- Mg2GeSiN4 (space group #7): DFT (PBEsol) mean electron effective mass 0.30 electron masses
- SnGe5N8 (space group #166), -0.8% equibiaxial strain in (11-20): DFT (PBEsol) mean electron effective mass 0.20 electron masses
- Ta2O5 (tantala) (space group #59): DFT (PBE) mean electron effective mass 0.47 electron masses
- ZrSi4GeN8 (space group #82), +0.8% equibiaxial strain in (001): GFN1-xTB (tight binding) mean electron effective mass 5.19 electron masses